Calculated properties

compound & space group & system & theory & remark & result \\
\hline
Co1 Mg2 Ni3 & P6$_{3}$/mmc & hydrogen interstitial defect & r2SCAN & in a cell of 12 atoms & binding energy of a single interstitial H atom 0.10 eV; volume change on inserting one H atom 4.3 Å³ \\
hexagonal zirconium monophosphide & P6$_{3}$/mmc & hydrogen interstitial defect & r2SCAN & - & binding energy of a single interstitial H atom -0.96 eV; volume change on inserting one H atom 1.7 Å³; net cell magnetic moment change ΔM for one added H atom 0.00 μ_B \\
TaWReC2N & Amm2 & interstitial H & r2SCAN & - & binding energy of a single interstitial H atom -1.48 eV; volume change on inserting one H atom 2.8 Å³; net cell magnetic moment change ΔM for one added H atom 0.00 μ_B \\
Mg1 Pr1 Pt1 & P$\bar{6}$2m & hydrogen interstitial defect & r2SCAN & 4f moments left out & binding energy of a single interstitial H atom 0.25 eV; volume change on inserting one H atom 1.8 Å³; net cell magnetic moment change ΔM for one added H atom 0.00 μ_B \\
Mg23 Y6 & Fm$\bar{3}$m & hydrogen interstitial defect & r2SCAN & in a cell of 29 atoms & binding energy of a single interstitial H atom 0.83 eV; volume change on inserting one H atom 0.5 Å³ \\
Ca3 Mg1 Te4 & Cmmm & hydrogen interstitial defect & r2SCAN & may include the filling of a band & binding energy of a single interstitial H atom -1.65 eV \\
La4 Na1 Pd15 & R$\bar{3}$m & hydrogen interstitial defect & r2SCAN & - & binding energy of a single interstitial H atom 0.53 eV; volume change on inserting one H atom 3.5 Å³; net cell magnetic moment change ΔM for one added H atom 0.00 μ_B \\
C2 Ta1 Zr1 & R$\bar{3}$m & hydrogen interstitial defect & r2SCAN & in a cell of 12 atoms & binding energy of a single interstitial H atom -1.40 eV; volume change on inserting one H atom 2.8 Å³ \\
Ge2 Pt3 & Cmcm & hydrogen interstitial defect & r2SCAN & - & binding energy of a single interstitial H atom -0.55 eV; volume change on inserting one H atom -0.1 Å³; net cell magnetic moment change ΔM for one added H atom 0.00 μ_B \\
Ba1 Ge3 Ni5 & Cmcm & hydrogen interstitial defect & r2SCAN & in a cell of 36 atoms & binding energy of a single interstitial H atom 0.22 eV; volume change on inserting one H atom 2.6 Å³ \\
Co1 Ga2 Ru1 & Fm$\bar{3}$m & hydrogen interstitial defect & r2SCAN & - & binding energy of a single interstitial H atom -0.85 eV; volume change on inserting one H atom 3.0 Å³; net cell magnetic moment change ΔM for one added H atom 0.04 μ_B \\
Ir5 Si3 & R$\bar{3}$m & hydrogen interstitial defect & r2SCAN & - & binding energy of a single interstitial H atom -0.41 eV; volume change on inserting one H atom 1.9 Å³; net cell magnetic moment change ΔM for one added H atom 0.00 μ_B \\
Ni9RuCu2 & P-3m1 & interstitial H & r2SCAN & - & binding energy of a single interstitial H atom -0.04 eV; volume change on inserting one H atom 2.0 Å³; net cell magnetic moment change ΔM for one added H atom -0.73 μ_B; decrease in total magnetic moment on adding one H atom 0.73 μ_B \\
Bi4 Sr1 Te4 & P$\bar{3}$m1 & hydrogen interstitial defect & r²SCAN+rVV10 & may include the filling of a band & binding energy of a single interstitial H atom -0.98 eV \\
ordered TiGe$_{1.5}$Si$_{0.5}$ & C222$_{1}$ & hydrogen interstitial defect & r2SCAN & - & binding energy of a single interstitial H atom -0.50 eV; volume change on inserting one H atom 2.7 Å³; net cell magnetic moment change ΔM for one added H atom 0.00 μ_B \\
Hf4 In1 N3 & P6$_{3}$/mmc & hydrogen interstitial defect & r2SCAN & - & binding energy of a single interstitial H atom -0.27 eV; volume change on inserting one H atom 2.2 Å³; net cell magnetic moment change ΔM for one added H atom 0.00 μ_B \\
Co1 Ni2 Pt1 Si8 & P4/mmm & hydrogen interstitial defect & r2SCAN & in a cell of 12 atoms & binding energy of a single interstitial H atom -1.37 eV; volume change on inserting one H atom 3.8 Å³ \\
Os3 Si1 Ti2 & Cmmm & hydrogen interstitial defect & r2SCAN & - & binding energy of a single interstitial H atom -0.86 eV; volume change on inserting one H atom 2.9 Å³; net cell magnetic moment change ΔM for one added H atom 0.00 μ_B \\
B2 cobalt aluminide & - & hydrogen interstitial defect & r2SCAN & - & binding energy of a single interstitial H atom -0.81 eV; volume change on inserting one H atom 3.9 Å³; net cell magnetic moment change ΔM for one added H atom 0.23 μ_B \\
Mg11 S16 Ti1 Zn4 & I$\bar{4}$2m & hydrogen interstitial defect & r2SCAN & - & binding energy of a single interstitial H atom 0.07 eV; volume change on inserting one H atom -3.4 Å³; net cell magnetic moment change ΔM for one added H atom -1 μ_B \\
C26 Ti21 Y6 & Fm$\bar{3}$m & hydrogen interstitial defect & r2SCAN & - & binding energy of a single interstitial H atom 1.41 eV; volume change on inserting one H atom 0.9 Å³; net cell magnetic moment change ΔM for one added H atom -0.90 μ_B \\
Ir1 Os1 V1 Zn1 & F$\bar{4}$3m & hydrogen interstitial defect & r2SCAN & - & binding energy of a single interstitial H atom -1.17 eV; volume change on inserting one H atom 3.6 Å³; net cell magnetic moment change ΔM for one added H atom 0.00 μ_B \\
TiTaFe4Al2 & P4/mmm & interstitial H & r2SCAN & - & binding energy of a single interstitial H atom 0.15 eV; volume change on inserting one H atom 2.3 Å³; net cell magnetic moment change ΔM for one added H atom -1.1 μ_B; decrease in total magnetic moment on adding one H atom 1.10 μ_B \\
Li2 Mg1 Sb2 Zn1 & P$\bar{4}$m2 & hydrogen interstitial defect & r²SCAN+rVV10 & - & binding energy of a single interstitial H atom -1.28 eV; volume change on inserting one H atom 12.3 Å³; net cell magnetic moment change ΔM for one added H atom 0.00 μ_B \\